Calculated properties

When the reaction O-H* + O-Zr(NMe2)3* → (O)2Zr(NMe2)2* + HNMe2 (later ligand exchange; following O-H* + Zr(NMe2)4 → O-Zr(NMe2)3* + HNMe2; the grafted Zr is bonded to two O of the surface) on monoclinic HfO2(-111) with hydroxyl coverages of 2.3 OH/nm² (terminal) and 2.3 OH/nm² (bridging) (1.31 nm² cell) is calculated with transition-state theory on r2SCAN+rVV10 (remark: this method missed its lab check on barriers; the products lie above the transition state), the log10 k (k in s⁻¹) at 100 °C is -3.2, the log10 k (k in s⁻¹) at 200 °C is 0.0, the log10 k (k in s⁻¹) at 300 °C is 2.1 and the log10 k (k in s⁻¹) at 400 °C is 3.6.
We ran hybrid DFT (HSE06) on N on O's site near the interface of amorphous HfO2 on amorphous InGa3Zn2O8 (0.6 Å into the amorphous InGa3Zn2O8 from interface 1, at a site bonded to 1 Ga + 1 Hf + 1 Zn) (remark: one site in one model) and found that its net spin moment, q = 0 is 1 Bohr magnetons, its N–Ga bond length, the shortest bond of the N atom, in charge state 0 is 1.884 angstrom, its partial charge of the nitrogen atom from intrinsic atomic orbitals, charge state 0 is -0.87 e and its highest Hirshfeld atomic spin density, on N, q = 0 is 0.80 Bohr magnetons.
We ran HSE06 on r2SCAN geometries on cubic diamond (Fd-3m) with 0.781% substitution of C by B (dopant density 1.4×10²¹ cm⁻³) (periodic array of neutral dopants, at the undoped r2SCAN lattice, no spin-orbit coupling) (remark: not checked against measurements) and found that its Fermi level position below the valence band maximum is 0.340 eV and its height of the conduction-band minimum (CBM) above the Fermi energy is 5.473 eV.
When a single interstitial V atom in a-ZrB2 (relaxed from the largest voids, mean over sites) is calculated with DFT (r2SCAN) (remark: a learned potential made the glass), the Q_B(V) at the TS of the lowest-E_a hop is 0.73 e, the atoms-in-molecules (AIM) volume of V at the saddle of the easiest diffusion jump is 11.5 Å3, the magnetic moment on V at the transition state for the lowest-energy-barrier hop is 0.6 Bohr magnetons and the d_NN(V) at the saddle point of the lowest-barrier hop is 2.10 angstrom.
When the reaction Si-H + H2S → Si-SH + H2 of one molecule with one Si-H bond in hydrogenated amorphous silicon carbide (a-SiC:H, 42 at.% H, Si40C44H60 cell) (at one 1.48 Å bond picked as typical, with the attacked Si bonded to 1 H, 1 C and 2 Si, and the leaving H to 1 Si, before the molecule comes) is calculated with r2SCAN+rVV10 (remark: the glass is a bond-switching model), the q_Bader(attacked Si) is 1.09 e and the Bader charge of the leaving hydrogen is -0.66 e.
We ran r2SCAN on HSE06 geometries on a nearest-neighbor N_O–Ti_Zr pair in monoclinic zirconium dioxide (space group P2_1/c, no. 14) (charge 0, spin 1/2, on the O site with 3 Zr at a mean 2.09 Å, about C1 symmetry, nucleus: N with 1 Ti at 1.96 Å and 2 Zr at 2.18 to 2.24 Å, part of the defect and with the most spin) (remark: this charge is never the stable one) and found that its C_Q(¹⁴N) is 5.91 MHz and its site spin magnetisation (Voronoi-cell integration) is 0.833 electrons.
We ran r2SCAN+rVV10 on Ge(100)-(2×1) slab, one OH plus one H per dimer, every OH on the same row side, after F substitution of 2.3 OH per square nanometre (1.28 nm² cell) and found that its broken backbonds per supercell is 0.
When a Si atom (bonded to 2 Cl, and to O of the surface) of intact adsorbed SiCl2 on (101) surface of α-cristobalite SiO2 bearing 2.4 trimethylsiloxy and 2.4 OH groups per square nanometer (coverage 0.61 per nm²) is calculated with PBEsol ΔSCF on r2SCAN+rVV10 geometries (remark: its lab check passed, but had no case like this; one of several forms of this termination; at best metastable, as a reacted form is lower), the E_B(Si 2p3/2) (adsorbate-free surface E_vac = 0, calibrated to one experimental line) is 106.93 eV and the Si 2p3/2 binding energy shift relative to the substrate peak is -0.65 eV.